Crystal  System  Functional  Result
TS of the gas-phase protonolysis RuOF4 + (CH3)2NNH2 → RuO(CH3N(CH3)NH)F3 + HF  on the singlet potential energy surface  ωB97X-D3(BJ)  d(H–F) of the forming bond 1.18 Å; H–F Mayer bond order (forming bond) 0.46
the product complex of the gas-phase protolysis PtF6 + HBr → PtBrF5 + HF  triplet  ωB97X-D3(BJ)  d(H–F) for the bond formed by the reaction 0.97 Å; Mayer bond order of the new H–F bond made by the reaction 0.83
product complex (PC) for WH3F3 + H2 → WH4F2 + HF (protolysis, gas phase)  singlet state  ωB97X-V  d(H–F) for the bond formed by the reaction 0.95 Å; Mayer bond order of the new H–F bond made by the reaction 0.88
the product complex of the gas-phase protolysis InF3 + HBr → InBrF2 + HF  singlet  ωB97X-D3(BJ)  d(H–F) for the bond formed by the reaction 0.98 Å; Mayer bond order of the new H–F bond made by the reaction 0.79